clean nickel (111) surface, ordered monolayer of the amine C12H27N (R-NH2 → RNH2*, R = dodecyl), 4.81 molecules per nm², 1 per cell / r2SCAN+rVV10 on rev-vdW-DF2 geometries (remark: not checked against measurements; uncertain by about 0.2 μB) / adsorption-induced change in the spin magnetic moment of the ferromagnetic slab: -0.3 μB per molecule
clean cobalt (0001) surface, ordered monolayer of the carboxylic acid C12H25NO2 (R-COOH → RCOO* + ½ H2, R = 11-aminoundecyl), 5.44 molecules per nm², 2 per cell / rev-vdW-DF2 (remark: not checked against measurements; uncertain by about 0.2 μB) / adsorption-induced change in the spin magnetic moment of the ferromagnetic slab: 0.0 μB per molecule